First-principles data

scalar-relativistic PBE0 run on Be + Rb system (two neutral atoms in free space), lowest-energy electronic solution found, vs. two non-interacting atoms (remark: not checked against measurements) finished: energy relative to the separated atoms at R = 1.4 Å = 10.62 eV, energy relative to the separated atoms at R = 1.5 Å = 7.918 eV, energy relative to the separated atoms at R = 1.6 Å = 6.124 eV, energy relative to the separated atoms at R = 1.8 Å = 3.936 eV, energy relative to the separated atoms at R = 2 Å = 2.482 eV, energy relative to the separated atoms at R = 2.2 Å = 1.503 eV
optB88-vdW//rev-vdW-DF2 run on reaction Al(CH3)* → Al* + CH3* on Al/Sc-terminated Al3Sc(111) precovered with 9.5 C per nm², lateral cell area: 1.16 nm² (remark: the same calculation in rev-vdW-DF2 missed its lab check on clean surfaces' barriers; the surface itself rearranges; the layer rearranges into a lower form than its reference; an adsorbed state may be short-lived; the layer has a lower arrangement that the search missed; the barrier may be far too high, as the path may not begin at the reactant's lowest pose; may include a further rebuilding of the surface; the products may have a lower form, or attract; the top lies below the separated reactants or products) finished: activation barrier for the back reaction starting from separately adsorbed products = -0.33 eV
DD-PBE0 run on F_O defect in a-In-Ga-Zn-O with a cation ratio of In:Ga:Zn = 3:1:1, O site, host d(O–In) = 2.12, 2.24, 2.34, 2.37 Å, E_F = E_CBM, μ = ½E(F₂) and ½E(O₂) (remark: a learned potential made the glass; not checked against measurements; one site in one model; a lower form of another sort isn't counted) finished: formation energy in charge state +1 = -1.01 eV
r²SCAN run on amorphous In-Ga-Zn oxide (In:Ga:Zn = 5:1:3), In atom (bonded to 5 O; to 6 O without the defect; 3.23 Å from the defect) at an O vacancy holding two H (charge 0; as two H on metals; the missing O was bonded to 3 In and 1 Ga; nearest metals Ga at 1.9 Å, In at 2.3 Å, In at 2.3 Å, In at 2.4 Å and In at 3.5 Å) (remark: not checked against measurements; a learned potential made the glass; with the core hole its sign may differ) finished: ΔE_B(In 1s, initial state) with respect to the pristine-film In average = 0.01 eV, In 1s binding energy shift without final-state effects, relative to the same atom in the absence of the defect = -0.06 eV
PBEsol ΔSCF on r²SCAN+rVV10 geometries run on (1̄11)-oriented monoclinic HfO₂ after surface hydroxylation (2.3 × 10¹⁴ terminal and 2.3 × 10¹⁴ bridging OH groups/cm²), F atom (bonded to C, and to Hf of the surface; one of 2 alike) of intact adsorbed octafluorocyclobutane, 0.76 nm⁻² coverage (remark: its lab check passed, but had no case like this) finished: F 1s core-level binding energy (CLBE, from the surface's pre-adsorption vacuum level, aligned to one measured peak) = 693.93 eV
rev-vdW-DF2//r²SCAN+rVV10 run on otherwise bare AlAs(110), reaction C2H5* → H* + C2H4(g) (β-hydride elimination; the group's β H atom goes to a surface As atom that is bonded to its site) at two bonded surface atoms (Al-C2H5 and bare As), lateral cell area of 1.36 nm² (remark: not checked against measurements) finished: activation barrier = 1.40 eV, reverse activation barrier measured from the adsorbed final state = 0.38 eV, overall reaction barrier, maximum energy rise from any state to a subsequent state, including product desorption = 1.65 eV
HSE06 run on α-Al₂O₃ (R3̄c, #167), silicon-hydrogen pair (Si(Al)–Hᵢ), charge -1, spin 1/2, about C3 symmetry, nucleus: Si with 1 H at 1.41 Å and 3 O at 1.80 Å, part of the defect and with the most spin finished: local spin population from Voronoi analysis = 0.554 electrons, PAW-sphere s spin population of the atom = 0.225 electrons, atomic p spin population ρ_p (PAW sphere) = 0.150 electrons, d contribution to the site's PAW-sphere spin magnetisation = 0.009 electrons
ωB97M-V//ωB97X-D3(BJ) run on gas-phase dissociation MoCpCl(CO)3⁺ → MoCpCl(CO)2 + CO⁺ (remark: not checked against measurements; a ground state's spin is unsure) finished: 0 K dissociation energy = 8.03 eV
LDA on r²SCAN+rVV10 geometries run on freestanding Hf₀.₅Zr₀.₅O₂ membrane with (011) faces and 6 cation layers, derived from the polar oIII polymorph (Pca2_1), bare faces, alternately stacked Hf and Zr planes, polar direction parallel to c (remark: not checked against measurements) finished: bulk energy of the parent phase with respect to monoclinic P21/c bulk = 43.3 meV per cation
PBEsol run on isolated copper adatom on the (110) surface of tungsten subjected to 3% tensile biaxial strain (remark: not checked against measurements) finished: hopping barrier along the easiest diffusion direction = 0.357 eV
r²SCAN+rVV10 run on hydroxylated m-ZrO₂(1̄11) slab carrying 4.5 bridging OH per nm², reaction O-H* + HfCl4 → O-HfCl3* + HCl at a full inhibitor layer of acetylacetone (enol) (bound by Hacac + OH* → C5H7O2* + H2O; 3.0 per nm²), slab cell with a surface area of 1.33 nm² (remark: not checked against measurements) finished: E(separated products) − E(separated reactants) = -0.98 eV
PBEsol ΔSCF on r²SCAN+rVV10 geometries run on dehydrated a-SiO₂ (strained, exposed Si sites, 1.4 free OH nm⁻²), Si atom (in Cl5Si2; bonded to 3 Cl and Si) of reacted Si2Cl6 (split into Cl5Si2 (on O) and Cl (on Si)), 0.69 nm⁻² coverage (remark: its lab check passed, but had no case like this; one small patch, and a learned potential made the glass; the surface is metastable, as it has a lower form; other products may be lower) finished: Si 2p3/2 core-level binding energy (CLBE, from the surface's pre-adsorption vacuum level, aligned to one measured peak) = 108.54 eV, Si 2p3/2 chemical shift referenced to the substrate's own Si 2p3/2 line = -0.03 eV
r²SCAN run on 2H-MoS₂, oxygen-vacancy pair (O(S)–V(Mo)), 2H stacking, cell parameters taken from experiment, defect charge -2 (remark: such values missed their lab check, which had only other elements) finished: S 2p binding energy shift relative to defect-free bulk in the initial-state approximation (single atom 2.1 Å from the defect centre) = 0.34 eV, Mo 3d binding energy shift relative to defect-free bulk in the initial-state approximation (single atom 2.3 Å from the defect centre) = -0.39 eV, Mo 3d binding energy shift relative to defect-free bulk in the initial-state approximation (single atom 2.4 Å from the defect centre) = -0.83 eV, S 2p binding energy shift relative to defect-free bulk in the initial-state approximation (single atom 2.4 Å from the defect centre) = -1.78 eV, S 2p binding energy shift relative to defect-free bulk in the initial-state approximation (single atom 2.6 Å from the defect centre) = 0.37 eV, S 2p binding energy shift relative to defect-free bulk in the initial-state approximation (single atom 2.9 Å from the defect centre) = -1.60 eV
ωB97M-V//ωB97X-D3(BJ) run on gas-phase dissociation ZnMe(SMe)⁺ → Zn(SMe)⁺ + CH3 (remark: not checked against measurements) finished: 0 K dissociation energy = 2.35 eV
r²SCAN run on amorphous phase of InGaZnO₄ (3 K/ps quench), Ga atom (bonded to 4 O; 3.82 Å from the defect) at an O vacancy holding one H (charge -1; as H on metal; the missing O was bonded to 1 In, 1 Ga and 1 Zn; nearest metals In at 1.7 Å, Ga at 1.8 Å, Zn at 2.1 Å, Zn at 2.8 Å and Ga at 3.1 Å) (remark: such values missed their lab check; a learned potential made the glass; metals trap two of the electrons, and in HSE06 such forms are almost never as stable as charge +1) finished: ⁷¹Ga quadrupole coupling C_Q (eQV_zz/h) = -17.3 MHz, asymmetry parameter of the nuclear quadrupole interaction = 0.48
RPBE run on Σ67 (776)[1-10] symmetric tilt grain boundary in bcc Ta (remark: not checked against measurements; may depend on the cell's size) finished: work of separation, W_sep = 3.79 J m-2